{"formula": "Ba₆N₂BiSb", "sg": "P-6m2, #187", "xc": "HSE03", "remark": "doubtful: it includes the strain energy of another functional's geometry", "energy of mixing from Ba3NSb and Ba3NBi in the P63/mmc structure [meV/atom]": 0.901}